Calculated properties

TiGeTe6 (space group C2/m), sheet, 2L by r²SCAN+rVV10 => computed band gap 0.5 eV